- α-cristobalite SiO2(101) with 4.9 single silanols per nm², O atom (in C2H7HfO3Zn; bonded to H and Hf; accepting an H bond from O) of the adsorbed product of the step Hf-O-H* + ZnEt2 → Hf-O-ZnEt* + C2H6 (earlier: HfCl4 binds at O-H and loses Cl as HCl, then H2O replaces the grafted group's Cl with OH, releasing HCl (three times)), coverage 0.61 per nm²: HSE06 ΔSCF on r2SCAN+rVV10 geometries (remark: its lab check passed, but had no case like this; the product may have lower forms) EB(O 1s) (adsorbate-free surface E_vac = 0, calibrated to one experimental line) 537.71 eV, O 1s core-level shift with respect to the substrate line -0.24 eV
- hydroxylated m-HfO₂(1̄11) slab with 2.3 singly coordinated and 2.3 bridge-bonded OH groups per nm² of surface, surface O atom (bonded to 2 Hf, and to Zn of the adsorbate; 0.7 Å below the adsorbate-free surface's top heavy atom) beside the adsorbed product of the step O-H* + ZnEt2 → O-ZnEt* + C2H6, coverage 0.76 per nm²: HSE06 ΔSCF on r2SCAN+rVV10 geometries (remark: its lab check passed, but had no case like this; the product may have lower forms) EB(O 1s) (adsorbate-free surface E_vac = 0, calibrated to one experimental line) 535.12 eV, O 1s core-level shift with respect to the substrate line -0.07 eV